Computed values

Crystal & Space group & Case & Theory & Remark & Result \\
\hline
HfTi2O & Cmmm & (001) surface & r2SCAN+rVV10 & - & workfunction 3.76 eV \\
Ag2CuSbO4 & P1 & - & r²SCAN & - & E_form -0.67 eV atom⁻¹ \\
YAl2Ge2 & P-3m1 & - & r²SCAN & - & modulus of rigidity 40 GPa; Young's modulus E 102 GPa \\
monoclinic Dy5CsS8 & #12 & Cs self-interstitial (Cs(i)) & a hydrogen-like model (on r2SCAN+rVV10's band mass) & a hydrogen-like estimate; 4f levels left out & DD-RSH-CAM donor transition level below the conduction band minimum 0.04 eV; min(ET − EV, EC − ET) for the deepest defect level in DD-RSH-CAM 0.04 eV \\